Calculated properties

Within HSE06@PBE, Mg2CdHgTe4 [Cm] (+2% biaxial strain in the (010) plane, other dimensions held) is found to have a calculated smallest direct gap of 1.425 eV.